DFT results

ωB97M-V/SMD//B3LYP-D4 gives the cleavage of the Ge–Sn bond by aqueous OH⁻ in the GeF₃-SnH₃ cluster model of GeSn (3 added explicit waters, c(etchant) = 1 mol/L, along the associative path) (remark: this method missed its lab check; the change with temperature is unreliable) a Gibbs energy barrier at 80 °C (largest rise from the reactants or any minimum reached first) of 105.3 kJ/mol and a log10 of the Eyring rate per bond in s⁻¹ (80 °C, 1 mol/L of etchant) of -2.7.
ωB97M-V/SMD//B3LYP-D4 predicts that the cleavage of the Si–Si bond in the Si cluster model SiF₃-SiH₃ by aqueous HF₂⁻ (3 added explicit waters, c(etchant) = 1 mol/L, along the associative path) (remark: this method missed its lab check; the change with temperature is unreliable) has a Gibbs energy barrier at 80 °C (largest rise from the reactants or any minimum reached first) of 59.4 kJ/mol and a log10 of the Eyring rate per bond in s⁻¹ (80 °C, 1 mol/L of etchant) of 4.1.